r2SCAN meta-GGA gives O segregated at the Σ5 (310)[001] symmetric tilt grain boundary in fcc Al (area per solute atom of 1.01 nm²) (remark: only its sign was checked against measurements) a Δ(2γ_int) per solute atom in the Rice-Wang model, solute at its most stable site on either fracture surface (negative = embrittling) of -0.32 eV and a segregation-induced change in ideal work of fracture per unit area, solute at its most stable site on either fracture surface of -0.05 J/m^2.

RPBE predicts that interstitial B at the Σ5 (310)[001] symmetric tilt grain boundary in θ-CuAl2 (area per solute atom of 0.91 nm²) (remark: not checked against measurements) has a Rice-Wang change in work of separation per solute atom, solute left in its as-cleaved position (negative if embrittling) of -0.14 eV.

r2SCAN meta-GGA predicts that substitutional Si on the Ni site at the Σ3 (111)[1$\bar{1}$0] symmetric tilt grain boundary of CsCl-type NiAl (area per solute atom of 0.57 nm²) (remark: not checked against measurements) has a Rice-Wang change in work of separation per solute atom, solute left in its as-cleaved position (negative if embrittling) of -0.93 eV, a work of separation with solute minus that without, per area (solute not moved to another surface site after cleavage) of -0.26 J/m^2 and a surface binding energy of the solute with respect to a substitutional site in bulk NiAl, solute left in place on cleavage, negative for binding of -2.23 eV.

RPBE gives Sc segregated at the Σ5 (310)[001] symmetric tilt grain boundary in fcc Cu (area per solute atom of 0.81 nm²) (remark: only its sign in r2SCAN was checked against measurements) a Rice-Wang change in work of separation per solute atom, solute left in its as-cleaved position (negative if embrittling) of 0.92 eV.

GGA-PBEsol gives Sn segregated to the coincidence interface between Cu(111) and N-terminated wurtzite AlN(000$\bar{1}$) (1 solute per 0.72 nm², 13:9 surface unit cell match, twist angle 13.9°, AlN strain -2.2% and -2.2%) (remark: the same calculation in r2SCAN missed its lab check; an idealized interface, with no sites tried inside the AlN; the fracture surfaces are metastable; the conductor would break within itself first; includes a transfer of charge that parted faces wouldn't have) a free-surface minus interface segregation energy per solute atom (Rice-Wang, negative = embrittling), with the solute on the AlN fracture surface of -3.18 eV.

GGA-PBEsol gives W at the (10-11)[1-210] symmetric tilt grain boundary in hcp Ru (one solute atom per 0.66 nm²) (remark: only its sign in r2SCAN was checked against measurements) a Δ(2γ_int) per solute atom in the Rice-Wang model, solute at its most stable site on either fracture surface (negative = embrittling) of -0.05 eV.

RPBE predicts that interstitial O at the (114)[1-10] symmetric tilt grain boundary in C11b WSi2 (one solute atom per 0.82 nm²) (remark: not checked against measurements) has a Δ(2γ_int) per solute atom in the Rice-Wang model, solute at its most stable site on either fracture surface (negative = embrittling) of -2.28 eV.

r2SCAN meta-GGA gives Ti at the coincidence interface of Mo(110) with Ti-terminated TiN(111) (1 solute per 0.98 nm², 14:13 surface unit cell match, twist angle 0.8°, TiN strain 0.2% and -2.7%) (remark: this method missed its lab check; an idealized interface, with no sites tried inside the TiN) a Rice-Wang ΔW$_{sep}$ per solute, solute retained on the cleaved Mo surface (< 0 embrittling) of -0.27 eV and a change in work of separation per area for cleavage that leaves the solute on molybdenum of -0.04 J/m^2.

RPBE gives Ti-for-Al substitution at the Σ5 (310)[001] symmetric tilt grain boundary in IrAl of CsCl type (area per solute atom of 0.85 nm²) (remark: not checked against measurements) a Rice-Wang change in work of separation per solute atom, solute left in its as-cleaved position (negative if embrittling) of 0.51 eV.

GGA-PBEsol predicts that interfacial Ta in the Mo(110)/N-TaN(0001) coincidence interface (N-terminated TaN, WC structure type) (1 solute per 1.05 nm², 15:14 surface unit cell match, twist angle 0.4°, TaN strain 1.4% and -0.7%) (remark: the same calculation in r2SCAN missed its lab check; an idealized interface, with no sites tried inside the TaN; the fracture surfaces are metastable) has a free-surface minus interface segregation energy per solute atom (Rice-Wang, negative = embrittling), with the solute on the TaN fracture surface of -1.36 eV.

GGA-PBEsol predicts that interfacial Cu in the Rh(111)/Ta-TaN(0001) coincidence interface (Ta-terminated TaN, WC structure type) (1 solute per 1.00 nm², 16:13 surface unit cell match, twist angle 13.9°, TaN strain 1.5% and 1.5%) (remark: the same calculation in r2SCAN missed its lab check; an idealized interface, with no sites tried inside the TaN; the conductor would break within itself first) has a Rice-Wang ΔW$_{sep}$ per solute, solute retained on the cleaved Rh surface (< 0 embrittling) of -0.24 eV.

r2SCAN+rVV10 gives interfacial Sn in a coherent heterostructure of Cu(111) and two h-BN layers (1 solute per 0.66 nm², 1:1 surface unit cell match, twist angle 0°, BN strain 0.7% and 0.7%) (remark: the same calculation in r2SCAN missed its lab check; an idealized interface, with no sites tried inside the BN) a Rice-Wang ΔW$_{sep}$ per solute, solute retained on the cleaved Cu surface (< 0 embrittling) of -0.42 eV and a change in work of separation per area for cleavage that leaves the solute on copper of -0.10 J/m^2.

RPBE gives S substituting for Si at the coincidence interface of Si-terminated CoSi2(111) with N-terminated wurtzite AlN(000-1) (one solute atom per 1.10 nm², matched at 9:13 surface cells, rotated by 13.9°, AlN strained by 0.7% and 0.7%) (remark: the same calculation in r2SCAN missed its lab check; an idealized interface, with no sites tried inside the AlN; the conductor would break within itself first) a free-surface minus interface segregation energy per solute atom (Rice-Wang, negative = embrittling), with the solute on the CoSi$_{2}$ fracture surface of -1.24 eV.

GGA-PBEsol predicts that interfacial Co in the Cu(111)/Ta-TaN(0001) coincidence interface (Ta-terminated TaN, WC structure type) (1 solute per 0.66 nm², 4:3 surface unit cell match, twist angle 30°, TaN strain -0.6% and -0.6%) (remark: the same calculation in r2SCAN missed its lab check; an idealized interface, with no sites tried inside the TaN; the conductor would break within itself first) has a free-surface minus interface segregation energy per solute atom (Rice-Wang, negative = embrittling), with the solute on the TaN fracture surface of 0.17 eV.

GGA-PBEsol predicts that titanium at the coincidence-lattice interface between Cu(111) and the C-terminated ($\bar{1}$$\bar{1}$$\bar{1}$) face of cubic 3C-SiC (1 solute per 0.72 nm², 13:9 surface unit cell match, twist angle 13.9°, SiC strain -1.4% and -1.4%) (remark: the same calculation in r2SCAN missed its lab check; an idealized interface, with no sites tried inside the SiC) has a Rice-Wang ΔW$_{sep}$ per solute, solute retained on the cleaved Cu surface (< 0 embrittling) of 1.78 eV.

RPBE predicts that interstitial F at the NiAl(110)/Ru(0001) coincidence interface (A = 0.93 nm² per solute, coincidence lattice of 8:15 surface meshes, azimuthal rotation 30°, Ru strained by -0.2% and -2.2%) (remark: the same calculation in r2SCAN missed its lab check; an idealized interface, with no sites tried inside the Ru; the conductor would break within itself first) has a Rice-Wang ΔW$_{sep}$ per solute, solute retained on the cleaved Ru surface (< 0 embrittling) of -2.26 eV.

GGA-PBEsol gives the Si atom at the Mo/Ta coincidence interface with Mo(110) ∥ bcc Ta(110) (A = 0.63 nm² per solute, coincidence lattice of 9:8 surface meshes, azimuthal rotation 19.5°, Ta strained by 1.1% and 1.1%) (remark: the same calculation in r2SCAN missed its lab check; an idealized interface, with no sites tried inside the Ta; an atom of the conductor has entered the other material) a Rice-Wang ΔW$_{sep}$ per solute, solute retained on the cleaved Mo surface (< 0 embrittling) of -0.70 eV.

RPBE predicts that carbon at the Σ5 (310)[001] symmetric tilt grain boundary in bcc molybdenum (area per solute atom of 0.78 nm²) (remark: only its sign in r2SCAN was checked against measurements) has a Δ(2γ_int) per solute atom in the Rice-Wang model, solute at its most stable site on either fracture surface (negative = embrittling) of -0.26 eV.

r2SCAN meta-GGA predicts that N at the coincidence interface of Rh(111) with bcc Ta(110) (one solute atom per 0.75 nm², matched at 6:5 surface cells, rotated by 19.5°, Ta strained by -0.4% and -2.4%) (remark: this method missed its lab check; an idealized interface, with no sites tried inside the Ta; the host has moments that may be an artifact; the conductor would break within itself first) has a Rice-Wang ΔW$_{sep}$ per solute, solute retained on the cleaved Rh surface (< 0 embrittling) of 1.34 eV and a change in work of separation per area for cleavage that leaves the solute on rhodium of 0.29 J/m^2.

r2SCAN meta-GGA predicts that the O atom at the Cu/Ta$_{2}$N coincidence interface with Cu(111) parallel to Ta-terminated trigonal Ta$_{2}$N(0001) (1 solute per 0.72 nm², 13:9 surface unit cell match, twist angle 13.9°, Ta$_{2}$N strain -1.2% and -1.2%) (remark: this method missed its lab check; an idealized interface, with no sites tried inside the Ta2N; the conductor would break within itself first) has a free-surface minus interface segregation energy per solute atom (Rice-Wang, negative = embrittling), with the solute on the Ta$_{2}$N fracture surface of -2.75 eV and a segregation-induced change in W$_{sep}$ per unit area (solute staying on the Ta$_{2}$N fracture surface) of -0.61 J/m^2.

GGA-PBEsol gives Ag-for-Ru substitution at the Σ5 (310)[001] symmetric tilt grain boundary in RuAl of CsCl type (area per solute atom of 0.84 nm²) (remark: not checked against measurements) a Δ(2γ_int) per solute atom in the Rice-Wang model, solute at its most stable site on either fracture surface (negative = embrittling) of -1.03 eV.

GGA-PBEsol predicts that W segregant at the Ti-terminated Rh(111)/TiN(111) coincidence interface (1 solute per 1.00 nm², 16:13 surface unit cell match, twist angle 13.9°, TiN strain -0.4% and -0.4%) (remark: the same calculation in r2SCAN missed its lab check; an idealized interface, with no sites tried inside the TiN; the conductor would break within itself first) has a Rice-Wang ΔW$_{sep}$ per solute, solute retained on the cleaved Rh surface (< 0 embrittling) of -0.47 eV.

GGA-PBEsol predicts that cobalt on Al sites in the RuAl(110) / Ti-terminated TiN(111) coincidence interface (1 solute per 1.64 nm², 13:21 surface unit cell match, twist angle 11.3°, TiN strain 1.7% and -1.2%) (remark: the same calculation in r2SCAN missed its lab check; an idealized interface, with no sites tried inside the TiN; the conductor would break within itself first) has a free-surface minus interface segregation energy per solute atom (Rice-Wang, negative = embrittling), with the solute on the RuAl fracture surface of 0.39 eV.

GGA-PBEsol gives Ir (fcc) sigma-7 (321)[$\bar{1}$11] symmetric tilt grain boundary with Cu solute (area per solute atom of 0.83 nm²) (remark: only its sign in r2SCAN was checked against measurements) a Δ(2γ_int) per solute atom in the Rice-Wang model, solute at its most stable site on either fracture surface (negative = embrittling) of -1.19 eV.